At the r2SCAN+rVV10 level, the etch step F2(g) → F (on a further Si) + F (on its neighbour Ge and a further Si), with the surface's Ge-Si parted (the first reaction of F2 near the Si-Ge dimer bond of (*Ge)2(*GeF)SiF; Ge in place of three of the site's Si neighbours) on Si(100)(2×1)-F, one F atop each dimer atom (1.18 nm^2 surface supercell) (remark: this method missed its lab check on barriers; another bond may react more easily) shows an E(TS) − E(adsorbed state) of 0.06 eV, an energy of the TS referenced to the separated reactants of -0.14 eV, a reverse activation energy of 5.72 eV and an overall energy barrier (largest energy rise from any state to any later state) of 0.06 eV. At the ωB97M-V//r2SCAN+rVV10 level, the reaction phenol → OPh* + H* (by O-H scission, opening one of the surface's Si-O bonds) on amorphous SiO2 with 4.1 OH per nm² (1.45 nm² cell) (remark: r2SCAN+rVV10 missed its lab check on barriers; a lower path may exist; one patch of a glass that a learned potential made; the adsorbed and transition states count from slightly different forms of the surface; the slab has a lower form) shows a surface reaction barrier starting from the adsorbed state of 1.70 eV.